First-principles data

formula, symmetry, system, method, remark, result
Cu2Sb-type MnAlGe, P4/nmm, "Si substituting for Al, 1 in 8", r²SCAN, -, density of states N(E) averaged over approximately EF ± 0.4 eV 0.371 states/eV per atom; spin polarisation near the Fermi level 28.39 %; total spin moment per cell 19.9 μB; largest local magnetic moment (spin contribution) 2.745 μB
MgGa2Te4, R-3m, "Mg_Te^× (4-fold site), 28-atom cell, chemical potentials of the pure elements", SCAN+rVV10, doubtful: it includes the strain energy of another functional's geometry, formation energy 2.10 eV
TiGa2(0 0 1) surface, I4_1/amd, thickness t = 6.0 Å, HSE, -, electron work function 4.13 eV
Sc2Se3, R-3m, "two-dimensional crystal, 3L", vdW-DF, -, electron affinity χ 4.84 eV
MgCd2ZnS3Te, Pm, -, DFT-LDA, -, volume per atom 24.1 Å^3/atom
Sc3PdNi2, P4/mmm, -, GGA-PBEsol, -, volume per atom 16.0 Å^3/atom
ScIn4GaN6, P3, "Pb_In (site 1 of 2), 1-in-12 replacement", r²SCAN, -, substitutional energy 2.29 eV
Zn2OS, I-42d, "(110) surface, 3.5 Å film", WC, doubtful: it includes the strain energy of another functional's geometry, surface energy 0.61 J/m2
Mo3Co, Pm-3n, -, PET-OMat-S (machine-learned potential), -, volume per atom 14.5 Å^3/atom
AuAgCu2, Pmmm, -, PET-OMat-S (machine-learned potential), -, bulk elastic modulus 123 GPa
Hf3ZrTaS10, P3m1, "substitutional vanadium on the Hf site (site 2 of 3), 1-in-9 replacement", r2SCAN+D3(BJ), -, density of states N(E) averaged over approximately EF ± 0.4 eV 0.184 states/eV per atom; spin polarisation near the Fermi level 38.40 %; total spin moment per cell 2.767 μB; largest local magnetic moment (spin contribution) 1.402 μB
TiFePt2, -, "film, in (100) orientation,, approximately 8 Å in thickness, {110}-oriented in the parent tetragonal frame, manganese in place of the outermost iron", DFT-LDA, doubtful, density of states N(E) averaged over approximately EF ± 0.2 eV 0.810 states/eV per atom; spin polarisation near the Fermi level -34.95 %; largest local magnetic moment (spin contribution) 4.016 μB